compound; space group; functional; result
(112) Fe₃Sn₄ surface; C2/m, #12; r2SCAN; work function 4.32 eV
Ni₂Pt; Immm, #71; r2SCAN; formation energy -0.09 eV per atom
Cs₃O(PF₆); P4/mbm, #127; r2SCAN+rVV10; volume 19.2 Å³ per atom
BaYAgS₃; Cmcm, #63; r2SCAN+rVV10; bulk modulus 58 GPa